DFT results

- KLuMn2Te4 (Cm): r2SCAN computed band gap 1.42 eV
- Li4Ba3As4 (Immm): r2SCAN computed band gap 0.25 eV
- GaPSO7 (R3): r2SCAN0 computed band gap 8.32 eV
- LaY3Be2O8 (P21): HSE06 computed band gap 5.93 eV
- SrCaP2Se6 (R3): HSE06 computed band gap 3.37 eV
- Ge2H3I3 (P1): HSE06 computed band gap 2.60 eV
- KZnP (P63/mmc): HSE06 computed band gap 1.67 eV
- KBi2CuS4 (Cmc21): HSE06 computed band gap 1.41 eV
- UTa3C2N2 (P-3m1): r2SCAN computed band gap 0.00 eV
- U4Ga13 (Im-3m): PBE computed band gap 0.00 eV
- VOF (vanadium(III) oxyfluoride) (Cmmm): r2SCAN+rVV10 computed band gap 0.00 eV
- MgThN2 (P3m1): HSE06+D3 computed band gap 3.18 eV
- Hf3Co7Be2 (R-3m): PBE computed band gap 0.00 eV
- Cs2NaTaS4 (C2/c): HSE06 computed band gap 3.88 eV
- TlIn5Se8 (C2/m): HSE06 computed band gap 1.79 eV
- CuGaSiSe4 (I-4): HSE06 with spin-orbit coupling computed band gap 2.58 eV